Computed values

Within r2SCAN + spin-orbit coupling, hole-type charge carriers in RbErO2 (R-3m, No. 166) is found to have a peak τ-scaled power factor σS²/τ at 300 K of 34 ×10¹⁰ W/(m K² s), a peak τ-scaled power factor σS²/τ at 600 K of 53 ×10¹⁰ W/(m K² s) and a peak τ-scaled power factor σS²/τ at 900 K of 60 ×10¹⁰ W/(m K² s).